Crystal	Space group	Case	Method	Remark	Result
WReS2Se2	Pm	-	DFT (PBE)	-	density of states within about 0.4 eV of the Fermi level 0.178 states/eV per atom
cubic rhenium ditelluride	Pa3̄	-	r2SCAN meta-GGA	doubtful	density of states within about 0.4 eV of the Fermi level 0.957 states/eV per atom
orthorhombic Ti₂NbVSe₈	Pmmm	-	r2SCAN meta-GGA	-	density of states within about 0.4 eV of the Fermi level 0.451 states/eV per atom; spin polarisation near the Fermi level 48.30 %; largest spin moment on one atom 1.587 μB
trigonal ZrWN₂	P3m1	-	r2SCAN meta-GGA	-	density of states within about 0.4 eV of the Fermi level 0.347 states/eV per atom
tetragonal TiTaO₄	P4̄2₁m	-1.5% (001) biaxial strain	DFT (PBEsol)	-	density of states within about 0.4 eV of the Fermi level 0.525 states/eV per atom; spin polarisation near the Fermi level 44.68 %; largest spin moment on one atom 0.536 μB; energy relative to the unstrained cell 6.131 meV/atom; mean in-plane stress, positive in tension -5.664 GPa
trigonal In₃Al₃N₂As₄	P3m1	1 GPa	DFT (PBEsol)	-	density of states within about 0.4 eV of the Fermi level 0.117 states/eV per atom
trigonal In₂GaAlO₄	P312	-	DFT (PBE)	doubtful	density of states within about 0.4 eV of the Fermi level 0.042 states/eV per atom
monoclinic CrTiCN	Cm	+2.4% biaxial strain in (001), no Poisson relaxation	DFT-LDA	-	density of states within about 0.4 eV of the Fermi level 0.502 states/eV per atom; largest spin moment on one atom 1.654 μB